Calculated properties

HSE06 run on Cd2Al [No. 65] finished: density of states within about 0.2 eV of the Fermi energy = 0.298 states/eV per atom